Simulation summary

formula; space group; functional; result
Ba6N3IBr2; P-3m1; r²SCAN+rVV10; "electric field gradient Vzz at I 14.5 ×10²¹ V/m²; (Vxx − Vyy)/Vzz at the I site 0.00; magnitude of the I quadrupole coupling constant 242 MHz; highest I NQR frequency 72.5 MHz; electric field gradient Vzz at Br 4.54 ×10²¹ V/m²; (Vxx − Vyy)/Vzz at the Br site 0.00"
VPbKO4; Pnma; DFT-r2SCAN; "electric field gradient Vzz at V -1.22 ×10²¹ V/m²; (Vxx − Vyy)/Vzz at the V site 0.14; magnitude of the V quadrupole coupling constant 1.53 MHz; highest V NQR frequency 0.327 MHz"
Rb4Na2BiSb; P-6m2; r²SCAN+rVV10; "electric field gradient Vzz at Bi 0.045 ×10²¹ V/m²; (Vxx − Vyy)/Vzz at the Bi site 0.00; magnitude of the Bi quadrupole coupling constant 0.456 MHz; highest Bi NQR frequency 0.076 MHz; electric field gradient Vzz at Sb -1.33 ×10²¹ V/m²; (Vxx − Vyy)/Vzz at the Sb site 0.00"
Cs3K2OsO6; C2/m; DFT-r2SCAN; "electric field gradient Vzz at K 4.14 ×10²¹ V/m²; (Vxx − Vyy)/Vzz at the K site 0.16; magnitude of the K quadrupole coupling constant 6.04 MHz; highest K NQR frequency 3.03 MHz"
Zn2PtBa; R3m; DFT-r2SCAN; "electric field gradient Vzz at Ba -14.5 ×10²¹ V/m²; (Vxx − Vyy)/Vzz at the Ba site 0.00; magnitude of the Ba quadrupole coupling constant 82.8 MHz; highest Ba NQR frequency 41.4 MHz"
GaSr3Na3As4; P6_3mc; r²SCAN+rVV10; "electric field gradient Vzz at Na 1.06 ×10²¹ V/m²; (Vxx − Vyy)/Vzz at the Na site 0.86; magnitude of the Na quadrupole coupling constant 2.67 MHz; highest Na NQR frequency 1.49 MHz; electric field gradient Vzz at Sr -2.71 ×10²¹ V/m²; (Vxx − Vyy)/Vzz at the Sr site 0.98"
ThCeLi2Te4; P2/m; r²SCAN+rVV10; "electric field gradient Vzz at Th -2.82 ×10²¹ V/m²; (Vxx − Vyy)/Vzz at the Th site 0.08; magnitude of the Th quadrupole coupling constant 212 MHz; highest Th NQR frequency 63.6 MHz"
FeMnVTi; P4mm; DFT-r2SCAN; "electric field gradient Vzz at Ti 0.17 ×10²¹ V/m²; (Vxx − Vyy)/Vzz at the Ti site 0.00; magnitude of the Ti quadrupole coupling constant 1.03 MHz; highest Ti NQR frequency 0.222 MHz; electric field gradient Vzz at V -0.55 ×10²¹ V/m²; (Vxx − Vyy)/Vzz at the V site 0.00"
LaBaLiTe3; Cmcm; r²SCAN+rVV10; "electric field gradient Vzz at Li -0.034 ×10²¹ V/m²; (Vxx − Vyy)/Vzz at the Li site 0.36; magnitude of the Li quadrupole coupling constant 0.033 MHz; highest Li NQR frequency 0.017 MHz; electric field gradient Vzz at Ba -3.91 ×10²¹ V/m²; (Vxx − Vyy)/Vzz at the Ba site 0.40"
Au7Cu2Pd2; Immm; DFT-r2SCAN; "electric field gradient Vzz at Cu -1.09 ×10²¹ V/m²; (Vxx − Vyy)/Vzz at the Cu site 0.60; magnitude of the Cu quadrupole coupling constant 5.78 MHz; highest Cu NQR frequency 3.06 MHz"
Zn2PbCs3F9; P-3m1; DFT-r2SCAN; "electric field gradient Vzz at Pb -3.42 ×10²¹ V/m²; (Vxx − Vyy)/Vzz at the Pb site 0.00; electric field gradient Vzz at Zn 0.37 ×10²¹ V/m²; (Vxx − Vyy)/Vzz at the Zn site 0.00; magnitude of the Zn quadrupole coupling constant 1.10 MHz; highest Zn NQR frequency 0.331 MHz"
Hf3GeP2; Immm; DFT-r2SCAN; "electric field gradient Vzz at Ge 0.67 ×10²¹ V/m²; (Vxx − Vyy)/Vzz at the Ge site 0.60; magnitude of the Ge quadrupole coupling constant 3.19 MHz; highest Ge NQR frequency 0.515 MHz; electric field gradient Vzz at P 0.37 ×10²¹ V/m²; (Vxx − Vyy)/Vzz at the P site 0.27"
PuNa2Se2S; C2/m; DFT-r2SCAN; "electric field gradient Vzz at Se -2.47 ×10²¹ V/m²; (Vxx − Vyy)/Vzz at the Se site 0.24; electric field gradient Vzz at S 1.43 ×10²¹ V/m²; (Vxx − Vyy)/Vzz at the S site 0.67; magnitude of the S quadrupole coupling constant 2.41 MHz; highest S NQR frequency 1.29 MHz"
Ga6Ac3O14; P321; DFT-r2SCAN; "electric field gradient Vzz at Ac 27.2 ×10²¹ V/m²; (Vxx − Vyy)/Vzz at the Ac site 0.49"
NbZr2HfN; P4/mmm; DFT-r2SCAN; "electric field gradient Vzz at N -0.63 ×10²¹ V/m²; (Vxx − Vyy)/Vzz at the N site 0.00; magnitude of the N quadrupole coupling constant 0.313 MHz; highest N NQR frequency 0.234 MHz"
LiNa3K2I6; C2/m; r²SCAN+rVV10; "electric field gradient Vzz at K 0.30 ×10²¹ V/m²; (Vxx − Vyy)/Vzz at the K site 0.73; magnitude of the K quadrupole coupling constant 0.436 MHz; highest K NQR frequency 0.237 MHz; electric field gradient Vzz at Li 0.016 ×10²¹ V/m²; (Vxx − Vyy)/Vzz at the Li site 0.26"
In2Mg; Cmcm; DFT-r2SCAN; "electric field gradient Vzz at Mg -0.55 ×10²¹ V/m²; (Vxx − Vyy)/Vzz at the Mg site 0.15; magnitude of the Mg quadrupole coupling constant 2.64 MHz; highest Mg NQR frequency 0.789 MHz; electric field gradient Vzz at In -3.78 ×10²¹ V/m²; (Vxx − Vyy)/Vzz at the In site 0.25"
Cr2MnAg2Se6; C2/m; DFT-r2SCAN; "electric field gradient Vzz at Ag -7.18 ×10²¹ V/m²; (Vxx − Vyy)/Vzz at the Ag site 0.47; electric field gradient Vzz at Mn -0.99 ×10²¹ V/m²; (Vxx − Vyy)/Vzz at the Mn site 0.91; magnitude of the Mn quadrupole coupling constant 7.89 MHz; highest Mn NQR frequency 2.12 MHz"
VTiNiS4; Imma; DFT-r2SCAN; "electric field gradient Vzz at Ni -4.89 ×10²¹ V/m²; (Vxx − Vyy)/Vzz at the Ni site 0.77; magnitude of the Ni quadrupole coupling constant 19.1 MHz; highest Ni NQR frequency 10.5 MHz; electric field gradient Vzz at Ti 1.49 ×10²¹ V/m²; (Vxx − Vyy)/Vzz at the Ti site 0.63"
InCu5Pt6; P2/m; DFT-r2SCAN; "electric field gradient Vzz at In -5.49 ×10²¹ V/m²; (Vxx − Vyy)/Vzz at the In site 0.12; magnitude of the In quadrupole coupling constant 102 MHz; highest In NQR frequency 17.1 MHz"
K2Mg2SeS2; C2/m; r²SCAN+rVV10; "electric field gradient Vzz at K 2.98 ×10²¹ V/m²; (Vxx − Vyy)/Vzz at the K site 0.29; magnitude of the K quadrupole coupling constant 4.34 MHz; highest K NQR frequency 2.20 MHz; electric field gradient Vzz at Mg 0.72 ×10²¹ V/m²; (Vxx − Vyy)/Vzz at the Mg site 0.66"
CuRbSbCl6; P1; r²SCAN+U+rVV10; "electric field gradient Vzz at Rb 2.04 ×10²¹ V/m²; (Vxx − Vyy)/Vzz at the Rb site 0.97; magnitude of the Rb quadrupole coupling constant 6.59 MHz; highest Rb NQR frequency 3.77 MHz; electric field gradient Vzz at Cu -13.2 ×10²¹ V/m²; (Vxx − Vyy)/Vzz at the Cu site 0.11"
CrRb2CsO4; I-42m; r²SCAN+U; "electric field gradient Vzz at Cs -10.9 ×10²¹ V/m²; (Vxx − Vyy)/Vzz at the Cs site 0.00; magnitude of the Cs quadrupole coupling constant 0.904 MHz; highest Cs NQR frequency 0.194 MHz; electric field gradient Vzz at Rb 10.1 ×10²¹ V/m²; (Vxx − Vyy)/Vzz at the Rb site 0.00"
Al4CuPd3Y2; P-4m2; DFT-r2SCAN; "electric field gradient Vzz at Y 3.49 ×10²¹ V/m²; (Vxx − Vyy)/Vzz at the Y site 0.14; electric field gradient Vzz at Cu 0.72 ×10²¹ V/m²; (Vxx − Vyy)/Vzz at the Cu site 0.00; magnitude of the Cu quadrupole coupling constant 3.81 MHz; highest Cu NQR frequency 1.90 MHz"